Computed values

crystal & space group & method & result \\
\hline
K4VF6 & R-3c & r2SCAN+U & avg. Bader charge (K) 0.88 e; avg. Bader charge (V) 1.58 e; avg. Bader charge (F) -0.85 e \\
trigonal ZrInRbBr$_{6}$ & P-31c & r2SCAN+rVV10 & avg. Bader charge (Rb) 0.86 e; avg. Bader charge (In) 0.79 e; avg. Bader charge (Zr) 2.27 e; avg. Bader charge (Br) -0.65 e \\
hexagonal Ag$_{6}$Y$_{2}$La & P6/mmm & r2SCAN & avg. Bader charge (La) 1.40 e; avg. Bader charge (Y) 1.68 e; avg. Bader charge (Ag) -0.79 e \\
tetragonal Cu$_{2}$Sc$_{3}$ & P4/mmm & r2SCAN & avg. Bader charge (Sc) 1.13 e; avg. Bader charge (Cu) -1.62 e \\